DFT results

Q: What does DFT-HSE06 give for CdMnS2 (Cm) (-0.5% biaxial strain in the (100) plane)?
A: The net magnetic moment μ is 0.00 μ_B/atom.

Task: estimate the DFT (LDA) result for CaCoSb₂ (P4/nmm) (pressure: 6 GPa).
Answer: net magnetic moment μ 0.12 μ_B/atom

Q: What does DFT-PBEsol give for BaLa2FeS5 (I4/mcm) (spins ferromagnetic)?
A: The net magnetic moment μ is 0.44 μ_B/atom.

Task: estimate the DFT-HSE06 result for MgMnCoPt (F4̄3m) (constrained to the MgMnRhPt lattice).
Answer: net magnetic moment μ 1.52 μ_B/atom

Q: What does DFT-HSE06 give for MnFe₃Ni₁₂ (P4/mmm) (uniaxially strained by +1% along [110])?
A: The net magnetic moment μ is 1.47 μ_B/atom.

Q: What does MGGAC give for LaFe₂Pb (P6₃/mmc)?
A: The net magnetic moment μ is 1.08 μ_B/atom.

Task: estimate the DFT-r2SCAN result for Ag₄Co (Ibam) ([100] axis strained by +1.5%, remaining dimensions unchanged).
Answer: net magnetic moment μ 0.38 μ_B/atom

Task: estimate the DFT-PBEsol result for Mg₃HfTi₂Ag₆ (Cmmm) (uniaxially strained by +1% along [100]).
Answer: net magnetic moment μ 0.19 μ_B/atom